Computed values

DFT-r2SCAN predicts that the Y5Ir3(11-22) surface (P63/mcm, No. 193) has a vacuum work function of 3.12 eV.
DFT-r2SCAN gives the NiRh3Zn4(111) surface (P4/mmm, No. 123) (NM calculation) a vacuum work function of 4.71 eV.
DFT-r2SCAN gives the Hf3MoZn2(021) surface (Cmmm, No. 65) a vacuum work function of 3.82 eV.
DFT-r2SCAN predicts that the MgCoGa(010) surface (Cmcm, No. 63) has a vacuum work function of 4.02 eV.